Computed values

formula, symmetry, system, theory, remark, result
gas-phase reaction Rh(hfac)(CO)2 + H2 → RhH(CO)2 + Hhfac, -, hfac: hexafluoroacetylacetonato, transition-state theory on CCSD(T)//PBE0-D3(BJ), not checked against measurements; the saddle lies below the separated products; oxidative addition wasn't searched, log10 of the pseudo-first-order rate constant in s⁻¹ at 100 Pa of co-reactant and 200 °C -7.8; log10 of the pseudo-first-order rate constant in s⁻¹ at 100 Pa of co-reactant and 300 °C -5.6; log10 of the pseudo-first-order rate constant in s⁻¹ at 100 Pa of co-reactant and 400 °C -4.1
zinc-blende GeSi, "F4̄3m, no. 216", "Mn on the Ge site (Mn_Ge), ordered supercell, q = 0, 3 unpaired spins, defect density 1e20 cm⁻³", PBEsol (partly with r²SCAN force constants) + T-matrix and Boltzmann transport, "the same calculation in r2SCAN missed its lab check; leaves out scattering by the defect's spin or reorientation; rough, as its electronic state depends on the k-points; the real, disordered material conducts heat much less well", mean inverse phonon lifetime at 0.5 THz from defect-induced force-constant changes alone 0.86 ns⁻¹; mean inverse phonon lifetime at 1 THz from defect-induced force-constant changes alone 50 ns⁻¹; mean inverse phonon lifetime at 1.5 THz from defect-induced force-constant changes alone 270 ns⁻¹; mean inverse phonon lifetime at 2 THz from defect-induced force-constant changes alone 77 ns⁻¹; mean inverse phonon lifetime at 3 THz from defect-induced force-constant changes alone 83 ns⁻¹; mean inverse phonon lifetime at 4 THz from defect-induced force-constant changes alone 78 ns⁻¹
reaction 53/16 Mo3Si(s) + SiH3N(CH3)2(g) → 19/16 Mo5Si3(s) + 1/4 Si3N4(s) + 2 Mo2C(s) + 9/2 H2(g), -, -, rev-vdW-DF2, not checked against measurements, reaction energy without zero-point or thermal corrections -1.66 eV; Gibbs free energy change at 200 °C for gaseous reactants and products each at 1 bar -4.09 eV; Gibbs free energy change at 300 °C for gaseous reactants and products each at 1 bar -4.44 eV; Gibbs free energy change at 400 °C for gaseous reactants and products each at 1 bar -4.81 eV
"fluorinated monoclinic ZrO2(-111), with 18.0 F per nm²", -, "reaction Zr(NMe2)4* → Zr vacancy + Zr(NMe2)4(g) at a top Zr atom (originally bonded to already come out onto the surface, 6.4 Å from its site, and has 6 F), in a rebuilt form of the surface, 1.33 nm² cell", HSE06-D3(BJ)//r²SCAN+rVV10, "not checked against measurements; a state may be metastable; includes a rearrangement of the surface; the surface has many rebuilt forms, and lower ones may exist; the surface is metastable, as it has a lower form", E_des(etch product) 3.39 eV